DFT results

crystal & symmetry & case & expt. & theory & remark & result \\
\hline
La2Rh3Ni & R-3m, No. 166 & - & - & DFT-PBEsol & - & single-crystal elastic constant C33 229.3 GPa; single-crystal elastic constant C44 35.16 GPa; orientationally averaged unscreened plasma frequency 3.336 eV; intraband plasma energy for polarisation parallel to the basal plane 3.395 eV; c-axis Drude plasma frequency 3.214 eV; (ρλ)_avg over directions 17.41 10⁻¹⁶ Ω m² \\
CaAgGa2Ge & I4mm & - & - & r2SCAN+rVV10 & - & DOS within ~0.2 eV of E_F 0.207 states/eV per atom \\
Si5C2Ge3 & R3m, No. 160 & - & - & DFT-HSE06 & - & atomic volume 16.5 Å^3/atom \\
orthorhombic LaGaO3 & Pnma, No. 62 & +3% shear strain between [001] and [010] & - & PET-MAD-S 1.6 (machine-learned potential) & without LO-TO splitting & maximum zone-center phonon frequency (no LO-TO splitting) 695 1/cm \\
Zn2SnSe4 & I-42m, No. 121 & - & - & PET-OMat-S (machine-learned potential) & - & Voigt–Reuss–Hill shear modulus 18.07 GPa; Young's modulus (Voigt–Reuss–Hill average) 45.03 GPa; single-crystal elastic constant C11 42.43 GPa; single-crystal elastic constant C12 18.97 GPa; single-crystal elastic constant C13 24.11 GPa; single-crystal elastic constant C33 48.54 GPa \\
Pt3Pd & I4/mmm & - & - & DFT-HSE06 & - & E_form -0.02 eV per atom \\
Sn4Ge3Si3 & Imm2 & - & - & HISS & doubtful & theoretical electronic band gap 0.50 eV \\
Pb3Se2Te & P2_1/m, No. 11 & - & - & DFT-r2SCAN & - & E_form -0.62 eV per atom \\
BaWSe4 & I4_1/a, No. 88 & - & - & DFT-PBEsol & - & E_form -0.76 eV per atom \\
K3RbCu2Sb2 & Pm, No. 6 & - & - & DFT-PBEsol & - & E_form -0.27 eV per atom \\
WP2 & Cmc21 & - & - & r2SCAN-L & - & DOS within ~0.2 eV of E_F 0.179 states/eV per atom \\
Cu6MgAl & Fm-3m, No. 225 & on the lattice of Pt6MgAl & - & WC & - & DOS within ~0.2 eV of E_F 0.341 states/eV per atom \\
CaGaP & P4/nmm, No. 129 & - & - & DFT-PBEsol & - & min. optical phonon freq. at Γ (imag. as negative) 23.09 1/cm \\
hcp Ag & P6_3/mmc, No. 194 & +2% biaxial strain in the (11-20) plane & - & HSEsol & - & min. optical phonon freq. at Γ (imag. as negative) 63.11 1/cm \\
In4GaP4As & Imm2 & - & - & DFT-r2SCAN & - & atomic volume 25.1 Å^3/atom \\
PbBi2TiO6 & R3, No. 146 & - & - & DFT-r2SCAN & - & atomic volume 15.1 Å^3/atom \\
Sc2SnN3 & Immm, No. 71 & - & - & r2SCAN+SOC & - & DOS within ~0.2 eV of E_F 0.216 states/eV per atom \\
RbTl2NbSe4 & I-42m, No. 121 & at 2 GPa & - & MACE-MPA-0 (machine-learned potential) & without LO-TO splitting & maximum zone-center phonon frequency (no LO-TO splitting) 296 1/cm \\
TiSb2O6F2 & P-3, No. 147 & - & - & rVV10 & without LO-TO splitting & maximum zone-center phonon frequency (no LO-TO splitting) 793 1/cm \\
La4CuIn3 & Pmm2, No. 25 & +1% uniaxial strain along [010] & - & DFT-r2SCAN & - & atomic volume 31.1 Å^3/atom \\
AlBiO4 & Cmmm, No. 65 & - & - & DFT-PBEsol & - & Voigt–Reuss–Hill shear modulus 90.63 GPa; Young's modulus (Voigt–Reuss–Hill average) 233.2 GPa; ν_VRH 0.286; longitudinal sound velocity v_l (polycrystalline) 6.410 km/s; transverse acoustic velocity v_T in polycrystalline form 3.507 km/s; Debye temperature (elastic) 519.4 K \\
PdSb2 & Pnnm & +2.4% uniaxial strain along [010], other dimensions held & unstrained PdSb2 (Pa-3): band gap = 0 eV (a metal, no gap) & SCAN & - & theoretical electronic band gap 0.00 eV \\
Ba2Sc2O5 & P4/mmm, No. 123 & - & - & DFT (LDA) & - & min. optical phonon freq. at Γ (imag. as negative) 77.06 1/cm \\
Pt3Au6ZnHg2 & Cmm2, No. 35 & - & - & DFT-PBEsol & - & K_0 164 GPa \\
CaMnCr4Se8 & F-43m, No. 216 & - & - & DFT (LDA) & - & largest atomic spin magnetic moment 4.650 Bohr magnetons \\
Hf2ZrSSe5 & P3m1, No. 156 & - & - & OFR2 & - & electron effective mass 0.52 m_0 \\
LiCaRuGa3 & R3m, No. 160 & -0.75% biaxial strain in the (0001) plane & - & DFT-r2SCAN & without LO-TO splitting & maximum zone-center phonon frequency (no LO-TO splitting) 343 1/cm \\
Au2SbAsS4 & P1, No. 1 & -3% biaxial strain in the (010) plane & - & HSEsol & - & theoretical electronic band gap 1.61 eV \\
2H-YCuO2 & - & - & - & DFT-PBEsol & - & min. optical phonon freq. at Γ (imag. as negative) 36.11 1/cm; average lattice thermal conductivity at 300 K 17.09 W/(m·K); κ_L (⊥ c, 300 K) 15.61 W/(m·K); c-axis component of the lattice thermal conductivity tensor at 300 K 20.05 W/(m·K); orientation-averaged phonon thermal conductivity at 300 K for isotopically pure material 17.33 W/(m·K) \\
MgInAlTe4 & I-4, No. 82 & - & - & DFT-PBEsol & without LO-TO splitting & maximum zone-center phonon frequency (no LO-TO splitting) 320 1/cm \\
Mg4Cd2TeSe5 & P1 & +1% uniaxial strain along [001] & - & DFT-PBEsol & without LO-TO splitting & maximum zone-center phonon frequency (no LO-TO splitting) 290 1/cm \\
SiGeO4 & Pnc2, No. 30 & - & - & HSE06+BSE & - & refractive index at 589 nm including excitonic effects 1.887 \\